First-principles data

crystal  space group  theory  result  observed
MgCr2O6  Amm2  r2SCAN+U shifted to the HSE06 gap  long-wavelength index of refraction 1.94; high-frequency dielectric constant 3.77; index of refraction n for 589 nm light 2.01; long-wavelength birefringence 0.247; birefringence at 589 nm 0.273; Abbe number Vd 19  -
K2RuONCl5  Pnma  r2SCAN shifted to the HSE06 gap  long-wavelength index of refraction 1.87; high-frequency dielectric constant 3.51; index of refraction n for 589 nm light 1.94; long-wavelength birefringence 0.140; birefringence at 589 nm 0.168; Abbe number Vd 18  refractive index = 1.745 (least principal value)
KMoSbO6  Ima2  r2SCAN shifted to the HSE06 gap  long-wavelength index of refraction 1.95; high-frequency dielectric constant 3.79; index of refraction n for 589 nm light 2.01; long-wavelength birefringence 0.032; birefringence at 589 nm 0.048; Abbe number Vd 19  -
C6H21Cl3N2  P21  r2SCAN+rVV10 shifted to the HSE06 gap  long-wavelength index of refraction 1.58; high-frequency dielectric constant 2.51; index of refraction n for 589 nm light 1.60; long-wavelength birefringence 0.058; birefringence at 589 nm 0.062; Abbe number Vd 57  -
Cs2K5O2Br3  I4/mmm  r2SCAN+rVV10 shifted to the HSE06 gap  long-wavelength index of refraction 1.67; high-frequency dielectric constant 2.77; index of refraction n for 589 nm light 1.72; long-wavelength birefringence 0.073; birefringence at 589 nm 0.103; direct-transition absorption onset at α = 1 × 10⁴ cm⁻¹ 2.50 eV  -
KNaTl2Br8  I-4  r2SCAN+rVV10 shifted to the HSE06 gap  long-wavelength index of refraction 2.00; high-frequency dielectric constant 4.00; index of refraction n for 589 nm light 2.15; long-wavelength birefringence 0.077; birefringence at 589 nm 0.106; direct-transition absorption onset at α = 1 × 10⁴ cm⁻¹ 2.55 eV  -
ZrTiRh2Sb2  Pm  r2SCAN shifted to the HSE06 gap  long-wavelength index of refraction 3.91; high-frequency dielectric constant 15.3; index of refraction n for 589 nm light 5.09; long-wavelength birefringence 0.008; birefringence at 589 nm 0.071; direct-transition absorption onset at α = 1 × 10⁴ cm⁻¹ 2.05 eV  -
ZnFe2F6  P42/mnm  r2SCAN+U shifted to the HSE06 gap  long-wavelength index of refraction 1.54; high-frequency dielectric constant 2.37; index of refraction n for 589 nm light 1.55; long-wavelength birefringence 0.013; birefringence at 589 nm 0.013; Abbe number Vd 63  -
C18H30F2O2P2  P-1  r2SCAN+rVV10 shifted to the HSE06 gap  long-wavelength index of refraction 1.72; high-frequency dielectric constant 2.97; index of refraction n for 589 nm light 1.76; long-wavelength birefringence 0.157; birefringence at 589 nm 0.188; Abbe number Vd 24  -
ReTeSCl4  I-4  r2SCAN+rVV10 shifted to the HSE06 gap  long-wavelength index of refraction 2.30; high-frequency dielectric constant 5.30; index of refraction n for 589 nm light 2.46; long-wavelength birefringence 0.047; birefringence at 589 nm 0.063; Abbe number Vd 10  -
Cs2RhO3  Cmcm  r2SCAN+rVV10 shifted to the HSE06 gap  long-wavelength index of refraction 1.84; high-frequency dielectric constant 3.37; index of refraction n for 589 nm light 2.43; long-wavelength birefringence 0.318; birefringence at 589 nm 1.638; direct-transition absorption onset at α = 1 × 10⁴ cm⁻¹ 2.10 eV  -
BaPtTeO6  P312  r2SCAN shifted to the HSE06 gap  long-wavelength index of refraction 1.99; high-frequency dielectric constant 3.97; index of refraction n for 589 nm light 2.04; long-wavelength birefringence 0.136; birefringence at 589 nm 0.157; Abbe number Vd 26  -
K2Mo2O7  P-1  r2SCAN shifted to the HSE06 gap  long-wavelength index of refraction 1.92; high-frequency dielectric constant 3.69; index of refraction n for 589 nm light 1.97; long-wavelength birefringence 0.114; birefringence at 589 nm 0.130; Abbe number Vd 27  -
C24H32N10O10Zn  P-1  r2SCAN+rVV10 shifted to the HSE06 gap  long-wavelength index of refraction 1.75; high-frequency dielectric constant 3.07; index of refraction n for 589 nm light 1.80; long-wavelength birefringence 0.432; birefringence at 589 nm 0.507; Abbe number Vd 18  -
Zr2(AsO4)2(SO4)  Cc  r2SCAN shifted to the HSE06 gap  long-wavelength index of refraction 1.65; high-frequency dielectric constant 2.73; index of refraction n for 589 nm light 1.67; long-wavelength birefringence 0.012; birefringence at 589 nm 0.013; Abbe number Vd 45  -
BaSr7Ti8O24  Pm-3m  r2SCAN shifted to the HSE06 gap  long-wavelength index of refraction 2.24; high-frequency dielectric constant 5.01; index of refraction n for 589 nm light 2.33; Abbe number Vd 18; direct-transition absorption onset at α = 1 × 10⁴ cm⁻¹ 3.66 eV; calculated absorption onset energy minus bandgap 0.34 eV  -
CeBr2Cl  Cmcm  r2SCAN+rVV10 shifted to the HSE06 gap  long-wavelength index of refraction 1.84; high-frequency dielectric constant 3.40; index of refraction n for 589 nm light 1.87; long-wavelength birefringence 0.086; birefringence at 589 nm 0.091; Abbe number Vd 48  -
C30H28N4  P-1  r2SCAN+rVV10 shifted to the HSE06 gap  long-wavelength index of refraction 1.83; high-frequency dielectric constant 3.34; index of refraction n for 589 nm light 1.89; long-wavelength birefringence 0.476; birefringence at 589 nm 0.575; Abbe number Vd 15  -
Cs5AsSe4Cl2  Amm2  r2SCAN+rVV10 shifted to the HSE06 gap  long-wavelength index of refraction 1.87; high-frequency dielectric constant 3.49; index of refraction n for 589 nm light 1.95; long-wavelength birefringence 0.012; birefringence at 589 nm 0.019; direct-transition absorption onset at α = 1 × 10⁴ cm⁻¹ 2.92 eV  -
ZnV4(PO4)6  P-1  r2SCAN+U shifted to the HSE06 gap  long-wavelength index of refraction 1.95; high-frequency dielectric constant 3.82; index of refraction n for 589 nm light 2.05; long-wavelength birefringence 0.158; birefringence at 589 nm 0.207; Abbe number Vd 10  -
Cs3Rb2AuBi2  R-3m  r2SCAN+rVV10 shifted to the HSE06 gap  long-wavelength index of refraction 2.76; high-frequency dielectric constant 7.59; index of refraction n for 589 nm light 3.94; long-wavelength birefringence 0.562; birefringence at 589 nm 2.013; direct-transition absorption onset at α = 1 × 10⁴ cm⁻¹ 1.67 eV  -
Nb8O3(PO4)(P2O7)7  P1  r2SCAN shifted to the HSE06 gap  long-wavelength index of refraction 1.87; high-frequency dielectric constant 3.49; index of refraction n for 589 nm light 1.64; long-wavelength birefringence 0.173; birefringence at 589 nm 0.218; direct-transition absorption onset at α = 1 × 10⁴ cm⁻¹ 1.35 eV  -
AmCl3  P63/m  r2SCAN shifted to the HSE06 gap  long-wavelength index of refraction 1.96; high-frequency dielectric constant 3.84; index of refraction n for 589 nm light 2.06; long-wavelength birefringence 0.127; birefringence at 589 nm 0.213; direct-transition absorption onset at α = 1 × 10⁴ cm⁻¹ 2.78 eV  -
Tl2PuBrCl4  R-3m  r2SCAN+rVV10 shifted to the HSE06 gap  long-wavelength index of refraction 1.92; high-frequency dielectric constant 3.69; index of refraction n for 589 nm light 1.96; long-wavelength birefringence 0.018; birefringence at 589 nm 0.019; Abbe number Vd 30  -
Cs2VTe2Se  C2/m  r2SCAN+rVV10 shifted to the HSE06 gap  long-wavelength index of refraction 2.28; high-frequency dielectric constant 5.19; index of refraction n for 589 nm light 2.71; long-wavelength birefringence 0.364; birefringence at 589 nm 0.925; direct-transition absorption onset at α = 1 × 10⁴ cm⁻¹ 1.89 eV  -
Lu3(SeO3)4F  P63  r2SCAN shifted to the HSE06 gap  long-wavelength index of refraction 1.82; high-frequency dielectric constant 3.30; index of refraction n for 589 nm light 1.84; long-wavelength birefringence 0.028; birefringence at 589 nm 0.029; Abbe number Vd 44  -
Bi2GaAlO6  P21/c  r2SCAN shifted to the HSE06 gap  long-wavelength index of refraction 2.40; high-frequency dielectric constant 5.77; index of refraction n for 589 nm light 2.50; long-wavelength birefringence 0.035; birefringence at 589 nm 0.040; Abbe number Vd 20  -
Ba3SeS2  C2/c  r2SCAN+rVV10 shifted to the HSE06 gap  long-wavelength index of refraction 2.13; high-frequency dielectric constant 4.54; index of refraction n for 589 nm light 2.24; long-wavelength birefringence 0.001; birefringence at 589 nm 0.000; Abbe number Vd 13  -
Ra2LaPaO6  Fm-3m  r2SCAN shifted to the HSE06 gap  long-wavelength index of refraction 1.97; high-frequency dielectric constant 3.87; index of refraction n for 589 nm light 2.00; Abbe number Vd 39; direct-transition absorption onset at α = 1 × 10⁴ cm⁻¹ 5.65 eV; calculated absorption onset energy minus bandgap 0.76 eV  -
RaLaCuO2(BO3)  P4bm  r2SCAN shifted to the HSE06 gap  long-wavelength index of refraction 2.06; high-frequency dielectric constant 4.25; index of refraction n for 589 nm light 2.17; long-wavelength birefringence 0.271; birefringence at 589 nm 0.392; Abbe number Vd 10  -
Tl2Sc2USe6  C2/m  r2SCAN+rVV10 shifted to the HSE06 gap  long-wavelength index of refraction 2.56; high-frequency dielectric constant 6.55; index of refraction n for 589 nm light 2.76; long-wavelength birefringence 0.054; birefringence at 589 nm 0.119; direct-transition absorption onset at α = 1 × 10⁴ cm⁻¹ 2.31 eV  -
K2TlAcO4  P2/m  r2SCAN shifted to the HSE06 gap  long-wavelength index of refraction 2.01; high-frequency dielectric constant 4.03; index of refraction n for 589 nm light 2.12; long-wavelength birefringence 0.121; birefringence at 589 nm 0.141; direct-transition absorption onset at α = 1 × 10⁴ cm⁻¹ 2.51 eV  -